First-principles data

BEEF-vdW gives BaSnV₂O₈ in P3̄m1, trigonal a single-crystal elastic constant C33 of 83.82 GPa, a single-crystal elastic constant C44 of 24.27 GPa, a Poisson's ratio from the Hill-averaged bulk and shear moduli of 0.314, a polycrystalline P-wave velocity of 5.039 km s⁻¹, a S-wave velocity of the polycrystalline material of 2.627 km s⁻¹ and a Debye temperature ΘD from the average sound velocity of 339.3 K.
PBEsol predicts that ScZrSnN in P6̄m2, hexagonal has a single-crystal elastic constant C33 of 241.2 GPa, a single-crystal elastic constant C44 of 89.39 GPa, a Poisson's ratio from the Hill-averaged bulk and shear moduli of 0.241, a polycrystalline P-wave velocity of 6.052 km s⁻¹, a S-wave velocity of the polycrystalline material of 3.535 km s⁻¹ and a Debye temperature ΘD from the average sound velocity of 457.3 K.
PBEsol predicts that Pd₂In₂Sn in P3̄m1, trigonal has a single-crystal elastic constant C33 of 191.5 GPa, a single-crystal elastic constant C44 of 38.57 GPa, an isotropically averaged Drude plasma energy of 5.252 eV, a free-carrier plasma energy in the ab plane of 5.821 eV, a c-axis unscreened plasma energy of 3.870 eV and a directionally averaged resistivity–mean free path product of 17.27 10⁻¹⁶ Ω m².
PBEsol gives ordered SrSe₀.₅Te₀.₅ in R3̄m, rhombohedral a single-crystal elastic constant C33 of 63.81 GPa, a single-crystal elastic constant C44 of 33.58 GPa, a Poisson's ratio from the Hill-averaged bulk and shear moduli of 0.241, a polycrystalline P-wave velocity of 3.904 km s⁻¹, a S-wave velocity of the polycrystalline material of 2.282 km s⁻¹ and a Debye temperature ΘD from the average sound velocity of 235.1 K.
PBEsol gives La4Zn2O in I4/mmm a single-crystal elastic constant C33 of 98.06 GPa, a single-crystal elastic constant C44 of 10.54 GPa, a Poisson's ratio from the Hill-averaged bulk and shear moduli of 0.346, a polycrystalline P-wave velocity of 3.678 km s⁻¹, a S-wave velocity of the polycrystalline material of 1.785 km s⁻¹ and a Debye temperature ΘD from the average sound velocity of 202.1 K.
PBEsol gives Pb₄SnSTe₄ in R3̄m, rhombohedral a single-crystal elastic constant C33 of 68.10 GPa, a single-crystal elastic constant C44 of 47.09 GPa, a Poisson's ratio from the Hill-averaged bulk and shear moduli of 0.251, a polycrystalline P-wave velocity of 3.292 km s⁻¹, a S-wave velocity of the polycrystalline material of 1.897 km s⁻¹ and a Debye temperature ΘD from the average sound velocity of 199.1 K.
LDA gives BaPtF₆ in R3̄m, rhombohedral a single-crystal elastic constant C33 of 169.9 GPa, a single-crystal elastic constant C44 of 19.80 GPa, a Poisson's ratio from the Hill-averaged bulk and shear moduli of 0.347, a polycrystalline P-wave velocity of 4.345 km s⁻¹, a S-wave velocity of the polycrystalline material of 2.102 km s⁻¹ and a Debye temperature ΘD from the average sound velocity of 296.6 K.
rVV10 gives Hf₄S₃Se₃Te₂ in P3m1, trigonal a single-crystal elastic constant C33 of 40.31 GPa, a single-crystal elastic constant C44 of 7.03 GPa and a Poisson's ratio from the Hill-averaged bulk and shear moduli of 0.269.
r²SCAN gives ordered InP₀.₇₅As₀.₂₅ in R3̄m, rhombohedral a single-crystal elastic constant C33 of 122.8 GPa, a single-crystal elastic constant C44 of 45.24 GPa, a Poisson's ratio from the Hill-averaged bulk and shear moduli of 0.294, a polycrystalline P-wave velocity of 4.649 km s⁻¹, a S-wave velocity of the polycrystalline material of 2.509 km s⁻¹ and a Debye temperature ΘD from the average sound velocity of 300.8 K.
HSE06 predicts that Ba₂NbSnO₆ in P4/mmm, tetragonal has a single-crystal elastic constant C33 of 221.1 GPa, a single-crystal elastic constant C44 of 80.91 GPa, a Poisson's ratio from the Hill-averaged bulk and shear moduli of 0.234, a polycrystalline P-wave velocity of 6.120 km s⁻¹, a S-wave velocity of the polycrystalline material of 3.607 km s⁻¹ and a Debye temperature ΘD from the average sound velocity of 491.7 K.
r²SCAN gives MgBe2As2 in P-3m1 a single-crystal elastic constant C33 of 166.8 GPa, a single-crystal elastic constant C44 of 34.25 GPa, a Poisson's ratio from the Hill-averaged bulk and shear moduli of 0.239, a polycrystalline P-wave velocity of 6.163 km s⁻¹, a S-wave velocity of the polycrystalline material of 3.611 km s⁻¹ and a Debye temperature ΘD from the average sound velocity of 474.1 K.
PBEsol predicts that LiSc₂NbO₆ in R3, rhombohedral has a single-crystal elastic constant C33 of 159.2 GPa, a single-crystal elastic constant C44 of 55.59 GPa, a Poisson's ratio from the Hill-averaged bulk and shear moduli of 0.264, a polycrystalline P-wave velocity of 6.830 km s⁻¹, a S-wave velocity of the polycrystalline material of 3.866 km s⁻¹ and a Debye temperature ΘD from the average sound velocity of 568.9 K.
PBEsol gives MgCdHg₂Te₄ in P4̄2m, tetragonal a single-crystal elastic constant C33 of 50.14 GPa, a single-crystal elastic constant C44 of 18.52 GPa, a Poisson's ratio from the Hill-averaged bulk and shear moduli of 0.351, a polycrystalline P-wave velocity of 3.011 km s⁻¹, a S-wave velocity of the polycrystalline material of 1.444 km s⁻¹ and a Debye temperature ΘD from the average sound velocity of 149.0 K.
r²SCAN gives BaPb₂MgO in P4/mmm, tetragonal a single-crystal elastic constant C33 of 124.5 GPa, a single-crystal elastic constant C44 of 15.18 GPa, a Poisson's ratio from the Hill-averaged bulk and shear moduli of 0.288, a polycrystalline P-wave velocity of 3.239 km s⁻¹, a S-wave velocity of the polycrystalline material of 1.767 km s⁻¹ and a Debye temperature ΘD from the average sound velocity of 194.8 K.
optPBE-vdW predicts that NaSc2BiO6 in R3 has a single-crystal elastic constant C33 of 173.1 GPa, a single-crystal elastic constant C44 of 53.38 GPa, a Poisson's ratio from the Hill-averaged bulk and shear moduli of 0.292, a polycrystalline P-wave velocity of 5.985 km s⁻¹, a S-wave velocity of the polycrystalline material of 3.241 km s⁻¹ and a Debye temperature ΘD from the average sound velocity of 455.7 K.
HSE06 predicts that Li₃PO₄ in I4̄2m, tetragonal has a single-crystal elastic constant C33 of 114.5 GPa, a single-crystal elastic constant C44 of 67.88 GPa, a Poisson's ratio from the Hill-averaged bulk and shear moduli of 0.245, a polycrystalline P-wave velocity of 7.549 km s⁻¹, a S-wave velocity of the polycrystalline material of 4.385 km s⁻¹ and a Debye temperature ΘD from the average sound velocity of 681.4 K.
r²SCAN predicts that MnTlSn in I4mm, tetragonal (remark: doubtful: it relaxed to a cell whose proportions differ from the given one's by over 8%) has a single-crystal elastic constant C33 of 34.47 GPa, a single-crystal elastic constant C44 of -37.97 GPa and a largest local spin magnetic moment μ_spin of 4.274 Bohr magnetons.
HSE06 gives LaIrGeN in P4/nmm, tetragonal a single-crystal elastic constant C33 of 330.1 GPa, a single-crystal elastic constant C44 of 71.60 GPa, a Poisson's ratio from the Hill-averaged bulk and shear moduli of 0.290, a polycrystalline P-wave velocity of 5.163 km s⁻¹, a S-wave velocity of the polycrystalline material of 2.808 km s⁻¹ and a Debye temperature ΘD from the average sound velocity of 360.5 K.
PBEsol predicts that TiRu₂P₂ in I4/mmm, tetragonal has a single-crystal elastic constant C33 of 394.2 GPa, a single-crystal elastic constant C44 of 30.68 GPa, an isotropically averaged Drude plasma energy of 4.370 eV, a free-carrier plasma energy in the ab plane of 3.887 eV, a c-axis unscreened plasma energy of 5.202 eV and a directionally averaged resistivity–mean free path product of 12.19 10⁻¹⁶ Ω m².
PBEsol gives CaAgMgSi2 in I-4m2 a single-crystal elastic constant C33 of 159.0 GPa, a single-crystal elastic constant C44 of 53.91 GPa, a Poisson's ratio from the Hill-averaged bulk and shear moduli of 0.229, a polycrystalline P-wave velocity of 5.856 km s⁻¹, a S-wave velocity of the polycrystalline material of 3.474 km s⁻¹ and a Debye temperature ΘD from the average sound velocity of 426.6 K.
PBEsol predicts that Ba2HfS2Se2 in I4/mmm has a single-crystal elastic constant C33 of 106.5 GPa, a single-crystal elastic constant C44 of 19.29 GPa, a Poisson's ratio from the Hill-averaged bulk and shear moduli of 0.281, a polycrystalline P-wave velocity of 4.165 km s⁻¹, a S-wave velocity of the polycrystalline material of 2.300 km s⁻¹ and a Debye temperature ΘD from the average sound velocity of 251.9 K.
HSE06 gives CaRh₃SiGe in P6̄m2, hexagonal a single-crystal elastic constant C33 of 343.2 GPa, a single-crystal elastic constant C44 of 92.87 GPa, a Poisson's ratio from the Hill-averaged bulk and shear moduli of 0.264, a polycrystalline P-wave velocity of 6.089 km s⁻¹, a S-wave velocity of the polycrystalline material of 3.446 km s⁻¹ and a Debye temperature ΘD from the average sound velocity of 448.3 K.
HSE12s predicts that LaYP₂ in P4/mmm, tetragonal has a single-crystal elastic constant C33 of 190.7 GPa, a single-crystal elastic constant C44 of 45.61 GPa, a Poisson's ratio from the Hill-averaged bulk and shear moduli of 0.221, a polycrystalline P-wave velocity of 5.787 km s⁻¹, a S-wave velocity of the polycrystalline material of 3.465 km s⁻¹ and a Debye temperature ΘD from the average sound velocity of 388.6 K.
PBEsol predicts that NbCoSi2 in P4/nmm has a single-crystal elastic constant C33 of 278.0 GPa, a single-crystal elastic constant C44 of 150.3 GPa, a Poisson's ratio from the Hill-averaged bulk and shear moduli of 0.230, a polycrystalline P-wave velocity of 7.455 km s⁻¹, a S-wave velocity of the polycrystalline material of 4.417 km s⁻¹ and a Debye temperature ΘD from the average sound velocity of 612.8 K.
r²SCAN predicts that La5In in P4/mmm has a single-crystal elastic constant C33 of 29.68 GPa, a single-crystal elastic constant C44 of 23.94 GPa, a Poisson's ratio from the Hill-averaged bulk and shear moduli of 0.296, a polycrystalline P-wave velocity of 2.592 km s⁻¹, a S-wave velocity of the polycrystalline material of 1.395 km s⁻¹ and a Debye temperature ΘD from the average sound velocity of 141.4 K.
PBEsol gives ScZrRh6 in P4/mmm a single-crystal elastic constant C33 of 317.6 GPa, a single-crystal elastic constant C44 of 149.9 GPa, a Poisson's ratio from the Hill-averaged bulk and shear moduli of 0.289, a polycrystalline P-wave velocity of 5.915 km s⁻¹, a S-wave velocity of the polycrystalline material of 3.223 km s⁻¹ and a Debye temperature ΘD from the average sound velocity of 436.9 K.
PBEsol predicts that Li₂AgBiF₆ in R3, rhombohedral has a single-crystal elastic constant C33 of 50.57 GPa, a single-crystal elastic constant C44 of 16.17 GPa, a Poisson's ratio from the Hill-averaged bulk and shear moduli of 0.304, a polycrystalline P-wave velocity of 3.209 km s⁻¹, a S-wave velocity of the polycrystalline material of 1.701 km s⁻¹ and a Debye temperature ΘD from the average sound velocity of 247.2 K.
PBEsol gives Cs₂PbCl₄Br₂ in I4/mmm, tetragonal a single-crystal elastic constant C33 of 15.55 GPa, a single-crystal elastic constant C44 of 7.54 GPa, a Poisson's ratio from the Hill-averaged bulk and shear moduli of 0.274, a polycrystalline P-wave velocity of 2.082 km s⁻¹, a S-wave velocity of the polycrystalline material of 1.162 km s⁻¹ and a Debye temperature ΘD from the average sound velocity of 120.2 K.
PBEsol predicts that Ba₂RuRhPb₂ in P4̄m2, tetragonal has a single-crystal elastic constant C33 of 42.02 GPa, a single-crystal elastic constant C44 of 9.30 GPa, a Poisson's ratio from the Hill-averaged bulk and shear moduli of 0.292, a polycrystalline P-wave velocity of 2.706 km s⁻¹, a S-wave velocity of the polycrystalline material of 1.468 km s⁻¹ and a Debye temperature ΘD from the average sound velocity of 159.3 K.
CAM-B3LYP gives KSrBiBr₆ in P312, trigonal a single-crystal elastic constant C33 of 10.27 GPa, a single-crystal elastic constant C44 of 4.55 GPa, a Poisson's ratio from the Hill-averaged bulk and shear moduli of 0.312, a polycrystalline P-wave velocity of 2.152 km s⁻¹, a S-wave velocity of the polycrystalline material of 1.124 km s⁻¹ and a Debye temperature ΘD from the average sound velocity of 108.7 K.
HSE06 gives SrMgZnSi₂ in I4̄m2, tetragonal a single-crystal elastic constant C33 of 124.4 GPa, a single-crystal elastic constant C44 of 51.05 GPa, a Poisson's ratio from the Hill-averaged bulk and shear moduli of 0.199, a polycrystalline P-wave velocity of 5.718 km s⁻¹, a S-wave velocity of the polycrystalline material of 3.504 km s⁻¹ and a Debye temperature ΘD from the average sound velocity of 418.5 K.
PBEsol predicts that RbKPtC₂ in P3m1, trigonal has a single-crystal elastic constant C33 of 346.8 GPa, a single-crystal elastic constant C44 of 5.53 GPa and a Poisson's ratio from the Hill-averaged bulk and shear moduli of 0.308.